Q: What does DFT-PBE give for Si4B2O9F4 in P1?
A: The theoretical lowest direct bandgap is 6.43 eV.

Q: What does r2SCAN+U give for NiTeO4 in I4_1md?
A: The mass density is 6.33 g/cc.